{"formula": "S1 Sc2 Si1", "sg": "R-3m", "xc": "r2SCAN", "remark": "without LO-TO splitting", "highest zone-center phonon frequency [cm-1]": 376}
{"formula": "B2 Ge1 Mg1 N4", "sg": "I-42m", "case": "at a pressure of 16 GPa", "xc": "PBEsol", "remark": "without LO-TO splitting", "highest zone-center phonon frequency [cm-1]": 976}
{"formula": "TiNiCuAl", "sg": "P-6m2", "xc": "EAM (force field)", "remark": "without LO-TO splitting", "highest zone-center phonon frequency [cm-1]": 296}
{"formula": "Ge1 Nb1 Si3 W1", "sg": "Cm", "xc": "PBEsol", "remark": "without LO-TO splitting", "highest zone-center phonon frequency [cm-1]": 385}